{"compound": "LaMgAl", "space_group": "No. 189", "method": "DFT (r2SCAN)", "resistivity times mean free path along worst axis [×10⁻¹⁶ Ω m²]": 104}
{"compound": "La2CuIn", "space_group": "P4/mmm", "method": "DFT (r2SCAN)", "electrons per atom (filled shells, In 5s)": 1.2, "band centre from the Fermi level (filled shells, In 5s) [eV]": -5.28, "electrons per atom (filled shells, In 5p)": 2.0, "band centre from the Fermi level (filled shells, In 5p) [eV]": -1.44}
{"compound": "ScCoRhSn", "space_group": "No. 216", "method": "DFT (r2SCAN)", "interband ε2 (3 eV)": 12, "interband ε2 (5 eV)": 12}
{"compound": "Rb2NaAgBr4", "space_group": "Imma", "method": "hybrid DFT (HSE06)", "calculated least direct gap [eV]": 4.09, "calculated band gap with spin-orbit coupling [eV]": 3.92}
{"compound": "SrMgSn", "space_group": "No. 129", "method": "hybrid DFT (HSE06)", "calculated band gap [eV]": 0.0}
{"compound": "MnSbF4", "space_group": "I41/amd", "method": "hybrid DFT (HSE06)", "calculated band gap [eV]": 1.5}
{"compound": "Ba2AlSn3", "space_group": "No. 8", "method": "DFT (r2SCAN)", "states at the Fermi level [per eV per atom]": 0.44}
{"compound": "SrNiP2O7", "space_group": "No. 14", "method": "hybrid DFT (HSE06)", "calculated least direct gap [eV]": 5.08}
{"compound": "Sr2Au7Ge", "space_group": "No. 115", "method": "DFT (r2SCAN)", "quadrupole coupling size (Ge) [MHz]": 45.5, "highest NQR line (Ge) [MHz]": 7.59}
{"compound": "Ca2Ag5Al4", "space_group": "No. 69", "method": "DFT (r2SCAN)", "nearest neighbours (Ag–Al) [Å]": 2.59, "nearest neighbours (Ca–Al) [Å]": 3.25}
{"compound": "Mg4RhPt2", "space_group": "R-3m", "method": "DFT (r2SCAN)", "states at the Fermi level per eV per atom of its element (Rh 4d)": 0.49, "states at the Fermi level per eV per atom of its element (Pt 5d)": 0.091}
{"compound": "Y2S", "space_group": "No. 164", "method": "r2SCAN+rVV10", "resistivity times mean free path along worst axis [×10⁻¹⁶ Ω m²]": 78.4}
{"compound": "CuSF", "space_group": "No. 2", "method": "hybrid DFT (HSE06)", "sizes of the largest moments within atomic spheres (Cu) [μB]": 0.68}
{"compound": "Sc12Ni6Si", "space_group": "Im-3", "method": "DFT (r2SCAN)", "hydrostatic bulk modulus [GPa]": 83.2}
{"compound": "PbLu2F8", "space_group": "C2/m", "method": "DFT (r2SCAN)", "nearest neighbours (Lu–F) [Å]": 2.20, "nearest neighbours (Pb–F) [Å]": 2.58}
{"compound": "KPbLaCl6", "space_group": "P42nm", "method": "r2SCAN+rVV10", "field gradient Vzz (La) [×10²¹ V/m²]": -4.75, "field gradient's asymmetry (La)": 1, "quadrupole coupling size (La) [MHz]": 23.6, "highest NQR line (La) [MHz]": 4.52}